crystal, system, theory, remark, E_seg at the TaN fracture surface vs. a bulk NiSi substitutional site (negative = bound) [eV]
Cu substituting for Ni at the coincidence interface of Pnma NiSi(010) with Ta-terminated WC-type TaN(0001), "one solute atom per 1.42 nm², matched at 5:19 surface cells, rotated by 7.4°, TaN strained by 3.5% and -3%", r²SCAN, "not checked against measurements; an idealized interface, with no sites tried inside the TaN; the host has moments that may be an artifact; the conductor would break within itself first", -0.31